Computed values

ordered CdTe0.25Se0.75 [Pmm2, orthorhombic] by r2SCAN+rVV10 → number of electrons in occupied 4d states per Cd atom 10, cadmium 4d band centre (filled states only, valence band top at zero) -8.15 eV, number of electrons in occupied 5s states per Te atom 1.9, tellurium 5s band centre (filled states only, valence band top at zero) -10.67 eV, number of electrons in occupied 5p states per Te atom 5.1, tellurium 5p band centre (filled states only, valence band top at zero) -1.83 eV